Simulation summary

PET-MAD-S 1.6 (machine-learned potential) run on cobalt nickel silicide (CoNi2Si6) (P-3m1), (0001) in-plane biaxial strain of +1.5%, no out-of-plane cell relaxation finished: elastic strain energy = 6.127 meV/atom, average in-plane stress (tensile positive) = 4.767 GPa
PET-MAD-S 1.6 (machine-learned potential) run on WSnS2Se2, atomically thin sheet finished: heat of formation = -0.29 eV atom⁻¹